## (Sr, Ta)-codoped t-ZrO₂ (P42/nmc) with dopants on 3.12% and 6.25% of cation sites, respectively, unstressed, disorder represented by a single Zr₂₉Ta₂SrO₆₄ quasirandom cell
r2SCAN+rVV10 results
ECN of O: 3.2
average length of bonds to O: 2.143 angstrom

## Ce-doped polar orthorhombic Hf₀.₅Zr₀.₅O₂ (Pca2₁) with Ce on 6.25% of cation sites, (111) film, +1% epitaxial strain, one Hf₁₅Zr₁₅Ce₂O₆₄ SQS supercell
r2SCAN+rVV10 results
ECN of O: 3.4
average length of bonds to O: 2.152 angstrom

## polar orthorhombic (Pca21) Hf₀.₅Zr₀.₅O₂ with Ca on 3.12% of the cation sites and compensating vacancies on 1.56% of the O sites, (001) film, +2% epitaxial strain, one Zr₁₆Hf₁₅CaO₆₃ SQS supercell
r2SCAN+rVV10 results
ECN of O: 3.3
average length of bonds to O: 2.149 angstrom

## tetragonal (P42/nmc) ZrO2 with In on 3.12% of the cation sites and Nb on 3.12% of the cation sites, stress-free, one quasi-random Zr30InNbO64 cell
r2SCAN+rVV10 results
ECN of O: 3.2
average length of bonds to O: 2.145 angstrom

## O-deficient, Er-doped monoclinic Hf₀.₅Zr₀.₅O₂ (P21/c), 6.25% of cation sites holding Er and 1.56% of O sites empty for charge neutrality, lattice-matched to the polar phase's (001) plane under -2% biaxial strain, own minimum-energy orientation, cation disorder from a single Hf₁₅Zr₁₅Er₂O₆₃ SQS
r2SCAN+rVV10 results
ECN of O: 3.4
average length of bonds to O: 2.116 angstrom

## t-HfO₂ (space group P42/nmc) co-doped with 12.5% La and 6.25% Ce on cation sites plus 3.12% compensating V_O per O site, unstressed, disorder represented by a single Hf₂₆La₄Ce₂O₆₂ quasirandom cell
r2SCAN+rVV10 results
remark: the tetragonal cell is distorted, and is tetragonal only on average
ECN of O: 3.3
average length of bonds to O: 2.160 angstrom

## polar orthorhombic (Pca21) Hf0.5Zr0.5O2 with W on 6.25% of the cation sites and compensating vacancies on 3.12% of the cation sites, stress-free, one quasi-random Zr15Hf14W2O64 cell
r2SCAN+rVV10 results
ECN of O: 3.2
average length of bonds to O: 2.112 angstrom

## Lu,Ta:HfO₂, orthorhombic Pbcn, 6.25% Lu + 6.25% Ta on cation sites, unstressed, disorder represented by a single Hf₂₈Lu₂Ta₂O₆₄ quasirandom cell
r2SCAN+rVV10 results
ECN of O: 2.9
average length of bonds to O: 2.077 angstrom

## polar orthorhombic (Pca21) ZrO2 with Y on 3.12% of the cation sites, Ga on 3.12% of the cation sites and compensating vacancies on 1.56% of the O sites, stress-free, one quasi-random Zr30YGaO63 cell
r2SCAN+rVV10 results
ECN of O: 3.3
average length of bonds to O: 2.138 angstrom

## HfO₂ in the polar orthorhombic Pca2_1 structure with Al replacing 3.12% and Gd replacing 3.12% of the cations, charge-balanced by vacancies on 1.56% of the O sites, unstressed, disorder represented by a single Hf₃₀AlGdO₆₃ quasirandom cell
r2SCAN+rVV10 results
ECN of O: 3.3
average length of bonds to O: 2.119 angstrom

## Ti-doped tetragonal Hf₀.₅Zr₀.₅O₂ (P42/nmc) with 6.25% of the cation sites substituted, lattice-matched to the polar phase's (001) plane under -3% biaxial strain, own minimum-energy orientation, cation disorder from a single Hf₁₅Zr₁₅Ti₂O₆₄ SQS
r2SCAN+rVV10 results
remark: the tetragonal cell is distorted, and is tetragonal only on average
ECN of O: 3.1
average length of bonds to O: 2.099 angstrom

## t-ZrO₂ (space group P42/nmc) co-doped with 6.25% La and 6.25% Y on cation sites plus 3.12% compensating V_O per O site, unstressed, disorder represented by a single Zr₂₈La₂Y₂O₆₂ quasirandom cell
r2SCAN+rVV10 results
ECN of O: 3.4
average length of bonds to O: 2.174 angstrom

## monoclinic (P21/c) ZrO2 with Y on 6.25% of the cation sites and Ta on 6.25% of the cation sites, clamped to the polar phase's (001) plane at 0% biaxial strain, in its own lowest orientation, one quasi-random Zr28Y2Ta2O64 cell
r2SCAN+rVV10 results
ECN of O: 3.4
average length of bonds to O: 2.138 angstrom

## monoclinic (P21/c) Hf0.5Zr0.5O2 with Y on 18.8% of the cation sites and compensating vacancies on 4.69% of the O sites, stress-free, one quasi-random Hf13Zr13Y6O61 cell
r2SCAN+rVV10 results
ECN of O: 3.3
average length of bonds to O: 2.144 angstrom

## wurtzite AlN with Mg on 8.33% of the cation sites and O on 8.33% of the anion sites, stress-free, one quasi-random Al44Mg4N44O4 cell
r2SCAN+rVV10 results
ECN of O: 3.8
average length of bonds to O: 1.924 angstrom

## tetragonal P42/nmc Hf₀.₅Zr₀.₅O₂ with Ga substituting 6.25% of the cation sites and charge-compensating vacancies on 1.56% of the O sites, lattice-matched to the polar phase's (001) plane under 0% biaxial strain, own minimum-energy orientation, cation disorder from a single Hf₁₅Zr₁₅Ga₂O₆₃ SQS
r2SCAN+rVV10 results
remark: the tetragonal cell is distorted, and is tetragonal only on average
ECN of O: 3.1
average length of bonds to O: 2.112 angstrom